First-principles data

SCAN predicts that a (001)-oriented surface of ε-FeSi (8.8 Å thick) (remark: doubtful: it includes the strain energy of another functional's geometry) has a surface formation energy of 2.29 J/m².
LDA gives a (001)-oriented surface of rock-salt HfC in Fm-3m, #225 (11.5 Å thick) (remark: doubtful: it includes the strain energy of another functional's geometry) a surface formation energy of 2.13 J/m². In the lab, HfC (phase not stated) shows a mean surface energy of 1.825 J/m² (1773 K, multiphase equilibrium).
SCAN gives a (001)-oriented surface of cristobalite-type GeO2 in P41212, #92 (10.8 Å thick) (remark: doubtful: it includes the strain energy of another functional's geometry) a surface formation energy of 1.71 J/m².
r2SCAN predicts that a (11-20)-oriented surface of Ga2NP in P3m1, #156 (5.3 Å thick) has a surface formation energy of 0.68 J/m².
PBEsol gives the (111) surface of CdPt3 in Pm-3m (9.2 Å film) a surface formation energy of 1.46 J/m².
RPBE predicts that the (001) surface of orthorhombic NiGe in Pnma (11.5 Å film) (remark: doubtful: it includes the strain energy of another functional's geometry) has a surface formation energy of 1.36 J/m².
RPBE gives a (100)-oriented surface of KCdSb in P4/nmm, #129 (7.2 Å thick) a surface formation energy of 0.32 J/m².
r2SCAN predicts that a (100)-oriented surface of Cd2ZnS2Se in I-4m2, #119 (4.1 Å thick) has a surface formation energy of 0.36 J/m².
SevenNet-l3i5 (machine-learned potential) predicts that the (11-20) surface of Ag2GaAlO4 in P-3m1 (7.4 Å film) has a surface formation energy of 0.91 J/m².
PET-OMAD-S (machine-learned potential) predicts that a (010)-oriented surface of CdAs in Pbca, #61 (3.9 Å thick) has a surface formation energy of 0.43 J/m².
MACE-MPA-0 (machine-learned potential) predicts that a (001)-oriented surface of Co2CuAl in C2/c, #15 (8.3 Å thick) has a surface formation energy of 1.53 J/m².
MACE-MPA-0+D3(BJ) (machine-learned potential) predicts that a (001)-oriented surface of wolframite-type InTaO4 (10.4 Å thick) has a surface formation energy of 1.53 J/m².
PET-MAD-S 1.6 (machine-learned potential) predicts that a (11-20)-oriented surface of Ga2NAs in R3m, #160 (7.2 Å thick) has a surface formation energy of 0.27 J/m².
PBEsol gives a (010)-oriented surface of TiNiGe in Pnma, #62 (3.8 Å thick) (remark: doubtful: it includes the strain energy of another functional's geometry) a surface formation energy of 2.25 J/m².
LDA predicts that the (100) surface of TaNbP2 in Imm2 (9.9 Å film) (remark: doubtful: it includes the strain energy of another functional's geometry) has a surface formation energy of 3.13 J/m².
PET-MAD-S 1.6 (machine-learned potential) gives a (11-20)-oriented surface of RuRh in P-6m2, #187 (5.4 Å thick) a surface formation energy of 3.08 J/m².
PW91 gives the (0001) surface of In2S3 in R-3c (11.6 Å film) (remark: doubtful: it includes the strain energy of another functional's geometry) a surface formation energy of 0.11 J/m².
PBE gives a (110)-oriented surface of PdNiZn2 in Pmmm, #47 (8.6 Å thick) a surface formation energy of 1.25 J/m².
MACE-MPA-0 (machine-learned potential) predicts that the (11-20) surface of TiWTaC3 in P3m1 (7.7 Å film) has a surface formation energy of 2.68 J/m².
LDA predicts that a (001)-oriented surface of LaYO3 in C2/m, #12 (5.7 Å thick) has a surface formation energy of 0.90 J/m².
PET-MAD-S 1.6 (machine-learned potential) predicts that a (10-10)-oriented surface of PtPb in P63/mmc, #194 (11.4 Å thick) has a surface formation energy of 0.70 J/m².
PBE gives a (010)-oriented surface of beta-NaFeO2-type ZnGeN2 (13.0 Å thick) a surface formation energy of 1.55 J/m².
PBEsol gives the (0001) surface of Pt2Ni in P-3m1 (12.9 Å film) a surface formation energy of 1.43 J/m².
rSCAN gives a (100)-oriented surface of PtGe2 in Pnnm, #58 (8.6 Å thick) (remark: doubtful: it includes the strain energy of another functional's geometry) a surface formation energy of 1.56 J/m².
PBEsol predicts that a (11-20)-oriented surface of AlB2-type ScB2 (4.7 Å thick) has a surface formation energy of 3.35 J/m².
PBEsol gives a (11-20)-oriented surface of Li3InGa in R3m, #160 (6.9 Å thick) (remark: doubtful: it includes the strain energy of another functional's geometry) a surface formation energy of 0.78 J/m².
PBEsol gives a (10-10)-oriented surface of Rb2SnF6 in P-3m1, #164 (16.1 Å thick) (remark: doubtful: it includes the strain energy of another functional's geometry) a surface formation energy of 0.24 J/m².
MACE-MPA-0 (machine-learned potential) predicts that a (10-10)-oriented surface of 1T-PtTe2 (14.0 Å thick) has a surface formation energy of 0.51 J/m².
PBE gives the (110) surface of chalcopyrite AgAlSe2 in I-42d (8.5 Å film) a surface formation energy of 0.31 J/m².
MACE-MPA-0 (machine-learned potential) gives a (110)-oriented surface of Cs2SnBr2I4 in Imm2, #44 (6.9 Å thick) a surface formation energy of 0.04 J/m².
PET-MAD-S 1.6 (machine-learned potential) gives a (001)-oriented surface of anti-rutile Ti2N (9.1 Å thick) a surface formation energy of 2.94 J/m².
PBE gives the (100) surface of Ta2Nb3N5 in C2 (15.5 Å film) a surface formation energy of 3.01 J/m².